Q: What does HSE06+D3 give for CdI2-type hafnium diselenide (uniaxially strained by +4.5% along [11̄00], zero transverse strain)?
A: The CBM effective mass is 0.48 m_0.

Task: estimate the LDA result for C7H3IN4 in P21 (at 1.5 GPa) (remark: doubtful).
Answer: CBM effective mass 5.00 m_0

Task: estimate the r²SCAN result for B4SbAsP2 in Pm.
Answer: CBM effective mass 0.31 m_0

Q: What does GFN1-xTB (tight binding) give for orthorhombic Cl4 Cu2 Mg1 in Aem2 (under 1 GPa pressure)?
A: The CBM effective mass is 0.72 m_0.

Task: estimate the TASK result for trigonal Mg2 S4 Ti1 in P3̄m1.
Answer: CBM effective mass 0.75 m_0

Task: estimate the TASK result for HfSnS4 in P-3m1 (on the lattice of HfTiS4).
Answer: CBM effective mass 0.59 m_0

Task: estimate the r2SCAN+rVV10 result for monoclinic Br1 Cr1 Te1 in C2/m.
Answer: CBM effective mass 0.59 m_0

Q: What does PBEsol+D3(BJ) give for Al4P3Bi in I-42m?
A: The CBM effective mass is 0.23 m_0.

Task: estimate the r²SCAN result for triclinic Cs2 Pb1 Se6 Sn1 in P1 ((001) in-plane biaxial strain of -1%).
Answer: CBM effective mass 0.60 m_0

Task: estimate the GGA-PBEsol result for monoclinic Cd1 Cs4 Sn2 Zn1 in C2/m.
Answer: CBM effective mass 0.49 m_0

Task: estimate the AK13 result for trigonal ordered In₀.₅Al₀.₅P in P3m1 (in the unit cell of InAlAs₂).
Answer: CBM effective mass 0.21 m_0

Q: What does rVV10 give for C10H8As3O6Nb in C2?
A: The CBM effective mass is 1.28 m_0.

Task: estimate the HLE17 result for hexagonal Ba1 Ca1 H1 N1 in P6₃mc (remark: doubtful).
Answer: CBM effective mass 3.70 m_0

Task: estimate the HLE17 result for tetragonal carbon diselenide (CSe₂) in P4₂/mnm.
Answer: CBM effective mass 1.58 m_0

Task: estimate the r²SCAN result for Cs2LiLuI6 in Fm-3m.
Answer: CBM effective mass 0.86 m_0

Q: What does SG4 give for Zn3SbI3 in Pm?
A: The CBM effective mass is 0.16 m_0.

Q: What does GGA-PBEsol give for BaSr2Mg3O6 in C2 (+4.5% shear strain between [100] and [010])?
A: The CBM effective mass is 0.39 m_0.

Task: estimate the r²SCAN result for monoclinic C₁₂H₈AgN₅Te₃ in C2.
Answer: CBM effective mass 2.30 m_0

Q: What does GGA-PBEsol give for rhombohedral Cd2 Hg1 Te5 Zn2 in R3m (ordered, space group R3m, 30% unlike pairs) (remark: doubtful: the gap is so narrow that the bands may be inverted)?
A: The CBM effective mass is 0.03 m_0.

Task: estimate the HSE06+D3(BJ) result for C16H10ZnN4O2 in P-1 (at 2 GPa) (remark: doubtful).
Answer: CBM effective mass 5.86 m_0

Task: estimate the HSE06 result for rhombohedral C2 Ca1 O6 Sn1 in R3̄ ((0001) in-plane biaxial strain of +3%) (remark: doubtful).
Answer: CBM effective mass 1.50 m_0

Q: What does LDA give for rhombohedral Lu1 O1 Si1 in R3̄m?
A: The CBM effective mass is 0.67 m_0.

Q: What does HLE16 give for Sr2LuBiO6 in C2/m?
A: The CBM effective mass is 0.60 m_0.

Q: What does r²SCAN give for KHgN3O6 in R3 (remark: doubtful: two programs disagree under PBEsol)?
A: The CBM effective mass is 0.57 m_0.

Task: estimate the HSE06 result for monoclinic Hg1 Na1 Se1 in C2/m (remark: doubtful).
Answer: CBM effective mass 0.35 m_0

Q: What does vdW-DF-C09 give for tetragonal Cr1 K1 Li1 O4 in I4̄ ((001) in-plane biaxial strain of +1%) (remark: doubtful)?
A: The CBM effective mass is 5.36 m_0.

Q: What does mTASK give for SiH8 in I-4m2 (at 1 GPa)?
A: The CBM effective mass is 1.03 m_0.

Task: estimate the HSE06 result for monoclinic magnesium phosphide (Mg₃P₂) in C2/m.
Answer: CBM effective mass 0.39 m_0

Q: What does HSE06 give for Pb3Sn2HgS6 in C2/m (remark: doubtful)?
A: The CBM effective mass is 0.20 m_0.

Task: estimate the LDA result for tetragonal Cd2 Hg1 Mg1 S4 in I4̄2m (+0.8% [100] uniaxial strain).
Answer: CBM effective mass 0.12 m_0

Task: estimate the r²SCAN result for monoclinic Cs2 H1 K1 O8 Te2 in C2/m.
Answer: CBM effective mass 0.62 m_0

Task: estimate the BEEF-vdW result for rhombohedral C1 N1 Rb1 in R3m (in the unit cell of KCN).
Answer: CBM effective mass 0.89 m_0